compound	space group	system	theory	remark	result
WCo₈	I4/mmm, No. 139	Ir substituting for Co (IrCo) (next to 10 Co and 2 W), site fraction 1/24	DFT (r2SCAN)	-	density of states within about 0.4 eV of the Fermi level 0.999 states/eV per atom; spin polarisation near the Fermi level -42.43 %; net spin moment of the cell 36.93 μB; largest spin moment on one atom 1.803 μB
La₃Rh₂	R3̄, No. 148	-	r²SCAN+SOC	-	density of states within about 0.4 eV of the Fermi level 0.786 states/eV per atom
Ti₁₀CuSb₅	C2, No. 5	W substituting for Ti (WTi) (6-fold site), site fraction 1/20	DFT-PBEsol	-	density of states within about 0.4 eV of the Fermi level 0.927 states/eV per atom
Ti₄AuInN₂	P6̄m2, No. 187	neutral Au vacancy (VAu), supercell of 32 atoms	DFT (r2SCAN)	-	density of states within about 0.4 eV of the Fermi level 0.547 states/eV per atom
hcp Co	-	substitutional Ge (GeCo), 2.78% Ge doping	DFT-PBEsol	-	density of states within about 0.4 eV of the Fermi level 0.995 states/eV per atom; spin polarisation near the Fermi level -43.01 %
Pt₂Al	Pnma, No. 62	-	hybrid DFT (HSE06)	-	density of states within about 0.4 eV of the Fermi level 0.278 states/eV per atom; shear modulus (Hill average) 70.40 GPa; Young's modulus (Hill average) 191.2 GPa; Poisson's ratio (Hill average) 0.358; longitudinal speed of sound in a polycrystal 4.473 km/s; transverse speed of sound in a polycrystal 2.104 km/s
Sn₄S₄Se₃Te	Cm, No. 8	Bi substituting for Sn (BiSn) (site 3 of 3), site fraction 1/8	DFT-PBEsol	-	density of states within about 0.4 eV of the Fermi level 0.361 states/eV per atom
Pd₅AuIn₆	P2/m, No. 10	-	DFT-PBEsol	-	density of states within about 0.4 eV of the Fermi level 0.311 states/eV per atom
MoAl₅	R3̄c, No. 167	In substituting for Mo (InMo), site fraction 1/8	rev-vdW-DF2	-	density of states within about 0.4 eV of the Fermi level 0.351 states/eV per atom
LaRuIrB₂	I4̄m2, No. 119	Mn substituting for Ru (MnRu), 20% Mn doping	hybrid DFT (HSE06)	-	density of states within about 0.4 eV of the Fermi level 0.286 states/eV per atom
GdV6Sn6	P6/mmm	Pb substituting for Sn (6-fold site), 1 in 18	DFT (r2SCAN)	-	density of states within about 0.4 eV of the Fermi level 0.567 states/eV per atom; spin polarisation near the Fermi level -4.74 %; net spin moment of the cell 20.8 μB; largest spin moment on one atom 7.171 μB
YScRhNi	F-43m	Ti substituting for Sc, 1 in 8	hybrid DFT (HSE06)	-	density of states within about 0.4 eV of the Fermi level 0.509 states/eV per atom
TaSn₄Se₁₀	P3̄m1, No. 164	-	HSE06+D3(BJ)	doubtful: the cell's symmetry or starting geometry may have kept it from a lower structure	density of states within about 0.4 eV of the Fermi level 0.169 states/eV per atom
CoAu2Cu3Sn6	P3m1	neutral Au vacancy (next to 1 Co, 1 Cu and 6 Sn), 36-atom cell	hybrid DFT (HSE06)	-	density of states within about 0.4 eV of the Fermi level 0.345 states/eV per atom
La₅In₂As	I4/mcm, No. 140	Sb substituting for As (SbAs), site fraction 1/4	DFT (r2SCAN)	-	density of states within about 0.4 eV of the Fermi level 0.916 states/eV per atom
MgRh4Zn2Ge	P4/mmm	-	DFT (LDA)	-	density of states within about 0.4 eV of the Fermi level 0.342 states/eV per atom